Calculated properties

crystal & theory & shortest Rh(adsorbate)–Rh(surface) bond length [Å] & closest C(ads)–Rh(surf) contact [Å] & Rh-C bond length of the adsorbed species [Å] & maximum C-C bond length within the adsorbate [Å] \\
\hline
Rh(cyclo[C(CHCH3)CHCHCHCH]) adsorbed on Rh(211) & rev-vdW-DF2 & 2.55 & 2.14 & 2.05 & 1.52 \\